Computed values

According to HSE06 hybrid DFT, monoclinic KBa₄Sr₃Bi₃Te₃ [P2₁/m, no. 11] has a theoretical minimum direct energy gap of 1.13 eV and a theoretical fundamental gap including spin–orbit effects of 0.71 eV. At the r2SCAN meta-GGA level, tetragonal KRh₈Sb₅ (potassium rhodium antimonide) [P4/mmm, no. 123] shows a volume of 20.2 Å3/atom. According to r2SCAN meta-GGA, Mn2Co5Ir13 [Cm] (remark: the magnetic order is undecided) has a largest atom-resolved magnetic moment of 3.52 Bohr magnetons, a magnetisation μ0M of 0.00 T, an abs((N_↑ − N_↓)/(N_↑ + N_↓)) at EF of 0.00 % and an energy gain of the FM state over the most stable alternative spin configuration of -69 meV per magnetic atom. At the r2SCAN meta-GGA level, tetragonal Ta₂V₄O₁₅ (tantalum vanadium oxide) [P4/n, no. 85] shows a volume of 12.7 Å3/atom. According to G0W0 from r2SCAN, trigonal FrAc₂SbTe₂ [P3̄m1, no. 164] has a theoretical G₀W₀ quasiparticle band gap of 1.68 eV. According to r2SCAN meta-GGA, rhombohedral CaZr₂₀Nb₆N₂₇ (calcium zirconium niobium nitride) [R3̄m, no. 166] has a mass density of 7.30 g/cm3, an energy above the lowest-energy combination of other phases of 64 meV/atom, a crystal binding energy relative to isolated atoms of 6.99 eV/atom and a DOS at the Fermi level of 0.32 per eV per atom. At the r2SCAN+rVV10 level, hexagonal CsTaW₃S₈ (cesium tantalum tungsten sulfide) [P6̄m2, no. 187] shows a volume of 24.7 Å3/atom. According to r2SCAN meta-GGA, Ca3DyS4 [Pmmm] has a formation enthalpy of -2.40 eV/atom. At the HSE06 with spin-orbit coupling level, cubic copper tantalum telluride [P4̄3m, no. 215] shows a theoretical energy band gap of 1.58 eV. At the r2SCAN meta-GGA level, monoclinic Lu₆V₃₆C₃₅ (lutetium vanadium carbide) [C2/m, no. 12] shows a mass density of 6.82 g/cm3, an energy above the lowest-energy combination of other phases of 80 meV/atom, a crystal binding energy relative to isolated atoms of 6.55 eV/atom and a DOS at the Fermi level of 0.35 per eV per atom. According to r2SCANh, triclinic MnZn₅Sn₅SiSb₃As₉ [P1, no. 1] has a formation enthalpy of -0.22 eV/atom. According to r2SCAN meta-GGA, the (001) surface of KHf2S4 [P21/m] has an E_vac − EF of 0.71 eV. According to r2SCAN meta-GGA, orthorhombic Ca₅Pt₂Ge₂ (calcium platinum germanide) [Cmce, no. 64] has a mass density of 5.48 g/cm3, an energy above the lowest-energy combination of other phases of 104 meV/atom, a crystal binding energy relative to isolated atoms of 4.06 eV/atom and a DOS at the Fermi level of 0.23 per eV per atom. According to r2SCAN meta-GGA, hexagonal AcO(NO₃) [P6̄2c, no. 190] has a formation enthalpy of -1.80 eV/atom. According to r2SCAN meta-GGA, orthorhombic V₉W₅Se₂₄ (vanadium tungsten selenide) [Pmm2, no. 25] has a formation enthalpy of -0.76 eV/atom. According to RPA, on RPBE's structures, the (011̄2) face of rhombohedral Sc₃Ti₅N₈ (scandium titanium nitride) [R3̄m, no. 166] has an adsorption energy of CO in the random phase approximation of -0.33 eV. In experiments on OsO2 (P42/mnm), the formation enthalpy is -70.4 kcal/mol (298 K). According to r2SCAN meta-GGA, OsO2 [P42/mnm] (no spin) has a formation enthalpy of -1.05 eV/atom. At the r2SCAN+rVV10 level, hexagonal MgInAlAs₂Te [P6₃mc, no. 186] shows a shear modulus of 24 GPa and an E of 62 GPa. At the HSE06 hybrid DFT level, hexagonal Ca₂CuSbTe [P6₃/mmc, no. 194] shows a theoretical minimum direct energy gap of 1.96 eV and a theoretical fundamental gap including spin–orbit effects of 0.51 eV. At the r2SCAN meta-GGA level, tetragonal CuNiMn₂S₄ (copper nickel manganese sulfide) [I4̄2m, no. 121] shows a theoretical energy band gap of 0.00 eV. According to r2SCAN meta-GGA, tetragonal CoCdGe (cobalt cadmium germanide) [P4/nmm, no. 129] has a mass density of 8.39 g/cm3, an energy above the lowest-energy combination of other phases of 134 meV/atom, a crystal binding energy relative to isolated atoms of 3.16 eV/atom and a DOS at the Fermi level of 0.45 per eV per atom. At the r2SCAN meta-GGA level, MgTaCN [P4/mmm] shows a shear modulus of 200 GPa and an E of 478 GPa. According to r2SCAN meta-GGA, the (110) surface of BaHg [Pm-3m] has an E_surf of 0.46 J/m2. According to HSEsol, T2-MgAl₂C₂ [P3̄m1, no. 164] has a theoretical energy band gap of 2.47 eV.